Calculated properties

cubic Ni₃Pb (Pm-3m) / EAM (force field) / softest optical mode frequency at q = 0 (negative if unstable): 26.29 cm⁻¹
monoclinic Ba₂CN₂Br₂ (C2/m), biaxial ε∥ = -1.5%, (001) plane / DFT (LDA) / calculated band-gap energy: 3.61 eV
cubic Co₂Si (Fm-3m) / MACE-MPA-0 (machine-learned potential) (remark: without LO-TO splitting) / ω_max(Γ): 354 cm⁻¹
trigonal InAlAsSb (P3m1) / PET-OMat-S (machine-learned potential) / lattice thermal conductivity (κxx + κyy + κzz)/3 at 300 K: 14.59 W/m-K / κ_lat ⊥ c at 300 K: 15.61 W/m-K / lattice thermal conductivity κL along c at 300 K: 12.55 W/m-K / average lattice thermal conductivity of the isotopically pure crystal at 300 K: 14.68 W/m-K
tetragonal NbNi₆Cd (P4/mmm) / DFT-PBEsol / bulk modulus: 201 GPa
tetragonal BaAlGeF (P4/nmm) / DFT-PBEsol (remark: without LO-TO splitting) / ω_max(Γ): 319 cm⁻¹
orthorhombic TiInSi (Cmcm) / DFT-r2SCAN / volumetric mass density: 6.057 g/cc / avg. NN distance rNN: 2.658 Å / lattice constant a: 3.859 Å / unit cell dimension b: 14.15 Å / lattice parameter c: 3.832 Å / average distance from the In site to its 12 nearest neighbors: 3.042 Å
cubic Mn₃Si (Pm-3n) / DFT-PBEsol / formation energy per atom: -0.34 eV/atom; vs measured: Mn3Si (Fm-3m): formation enthalpy -114 kJ/mol, or -0.295 eV/atom (298 K)
cubic BaLaAl₂O₆ (Fm-3m) / DFT-r2SCAN / density of states within about 0.2 eV of the Fermi energy: 0.782 states/eV per atom
cubic TiVCr₄ (F-43m), constrained to the TiTaCr₄ lattice / MACE-MPA-0 (machine-learned potential) (remark: without LO-TO splitting) / ω_max(Γ): 296 cm⁻¹
monoclinic Ag₂CdSiSe₃Te (Cm) / TPSS (remark: doubtful: it includes the strain energy of another functional's geometry) / formation energy per atom: -0.25 eV/atom
tetragonal Ir₂CoGa (P4/mmm) / DFT-PBEsol (remark: not the ground state) / average volume per atom: 13.0 Å3/atom
tetragonal BeCdHg₂Te₄ (I-4) / DFT-r2SCAN / formation energy per atom: -0.34 eV/atom
trigonal MgZrTeO₆ (P312), biaxial ε∥ = +3%, (11-20) plane / DD-RSH-CAM / calculated band-gap energy: 6.00 eV
monoclinic ordered LaSn₀.₂₅Ge₀.₇₅ (Cm), biaxial ε∥ = -2%, (010) plane / HSE12s / average volume per atom: 27.6 Å3/atom
monoclinic ordered Zr₀.₇₅Ti₀.₂₅Se₂ (Cm) / DFT-PBEsol / volumetric mass density: 6.036 g/cc / avg. NN distance rNN: 2.623 Å / lattice constant a: 10.60 Å / unit cell dimension b: 7.665 Å / lattice parameter c: 7.208 Å / β angle of the conventional unit cell: 116.4 deg